Computed values

the sublimation Ga2(C2H4S2)2(Me)2(s) → Ga2(C2H4S2)2(Me)2(g) (C2H4S2 has SMILES [S-]CC[S-]), molecular crystal, space group P-1, 1 formula unit per primitive cell by rev-vdW-DF2 (remark: this method missed its lab check on differences between like compounds; a free molecule has an imaginary mode) => change in zero-point vibrational energy (ZPVE) upon sublimation -4.7 kJ mol⁻¹
SiBr4(s), molecular crystal, space group Pa-3, 8 formula units per primitive cell by rev-vdW-DF2 (remark: this method missed its lab check on differences between like compounds) => change in zero-point vibrational energy (ZPVE) upon sublimation -1.2 kJ mol⁻¹
solid Rh(C5Me5)(cod), molecular solid, P21/c, 4 f.u. per primitive cell, assumed isostructural with the cobalt analogue by rev-vdW-DF2 (remark: this method missed its lab check on differences between like compounds) => change in zero-point vibrational energy (ZPVE) upon sublimation -2.4 kJ mol⁻¹
vaporization of solid Mo2(O2CCF3)4 to Mo2(O2CCF3)4(g), molecular solid, space group: P-1, formula units per primitive cell: 1 by rev-vdW-DF2 (remark: this method missed its lab check on differences between like compounds) => change in zero-point vibrational energy (ZPVE) upon sublimation -3.0 kJ mol⁻¹